A neutral Ta-on-Si antisite (Ta_Si) in Si2 Ta3 (P4/mbm, tetragonal) (30 atoms per supercell) was studied in r²SCAN, where its density of states N(E) averaged over approximately E_F ± 0.4 eV equals 0.474 states/eV per atom.

A neutral Hf vacancy defect (v_Hf) (site 3 of 3) in Hf5 N6 Sc1 (C2/m, monoclinic) (36 atoms per supercell) was studied in r²SCAN, where its density of states N(E) averaged over approximately E_F ± 0.4 eV equals 0.211 states/eV per atom.